DFT results

We ran r2SCAN on a (001) slab of Nb9O16Rb4 (C2/m, monoclinic) and found that its surface energy per unit area is 0.2 J/m2.
We ran LDA on a (10-10) slab of Au4IrPd11Sb6Sn10 (P-3m1, trigonal) and found that its surface energy per unit area is 1.0 J/m2.
We ran r2SCAN on a (0001) slab of C16Si15Ti (P3m1, trigonal) (remark: may be polar) and found that its surface energy per unit area is 3.8 J/m2.
We ran r2SCAN on a (211) slab of Al12In4Mg13 (I-43m, cubic) and found that its surface energy per unit area is 0.8 J/m2.
We ran r2SCAN on the (001) surface of Ni11CuB12 (Cm) (no spin) and found that its surface energy per unit area is 1.7 J/m2.
We ran r²SCAN+rVV10 on the (20-21) surface of CsBiTe2 (P-3m1) and found that its surface energy per unit area is 0.3 J/m2.
When the (010) surface of Sc2CuS (Cmcm) is calculated with r²SCAN+rVV10, the surface energy per unit area is 0.8 J/m2.
We ran r2SCAN on a (010) slab of BiKNa11Nb3O16 (Cm, monoclinic) and found that its surface energy per unit area is 0.9 J/m2.
When the (110) surface of SrZn12 (Ima2) is calculated with r2SCAN, the surface energy per unit area is 0.9 J/m2.
We ran r2SCAN on a (001) slab of Cr3GeInRu2 (P4/nmm, tetragonal) and found that its surface energy per unit area is 1.2 J/m2.
When the (110) surface of KCa2Au4 (I4/mmm) is calculated with PBEsol, the surface energy per unit area is 0.5 J/m2.
We ran r2SCAN on a (501) slab of Cu4Mg4NiO9 (Imm2, orthorhombic) (remark: may be polar) and found that its surface energy per unit area is 1.0 J/m2.
When a (10-1) slab of Ga2S5Zn2 (C2, monoclinic) is calculated with r2SCAN, the surface energy per unit area is 0.5 J/m2.
We ran r2SCAN on the (11-22) surface of Zr2VAl3 (P63/mmc) and found that its surface energy per unit area is 1.9 J/m2.
We ran r2SCAN on a (001) slab of Be2C2Si (P42/nmc, tetragonal) and found that its surface energy per unit area is 1.7 J/m2.
When the (1-20) surface of Ni4Pt7 (P-1) is calculated with r2SCAN, the surface energy per unit area is 1.7 J/m2.
We ran r²SCAN+rVV10 on a (100) slab of ordered OsGa0.5Al1.5 (C2, monoclinic) and found that its surface energy per unit area is 2.5 J/m2.
We ran r2SCAN on a (010) slab of alpha-O8V2Zn3 and found that its surface energy per unit area is 0.8 J/m2.
We ran r²SCAN+rVV10 on the (100) surface of Pb3Hf5Si8O32 (P-4m2) and found that its surface energy per unit area is 1.2 J/m2.
When a (02-21) slab of N9Sb (R-3, rhombohedral) is calculated with r²SCAN+rVV10, the surface energy per unit area is 0.2 J/m2.
We ran r²SCAN+rVV10 on a (102) slab of La2MgO2Se2 (P42/nmc, tetragonal) and found that its surface energy per unit area is 1.0 J/m2.
We ran r2SCAN on a (210) slab of Cr3Si-type PtV3 and found that its surface energy per unit area is 2.7 J/m2.
When a (101) slab of AlLiN2Sr (P21/c, monoclinic) is calculated with r2SCAN, the surface energy per unit area is 1.0 J/m2.
We ran r2SCAN on a (0001) slab of N8Pb5Zr12 (P-6m2, hexagonal) and found that its surface energy per unit area is 0.1 J/m2.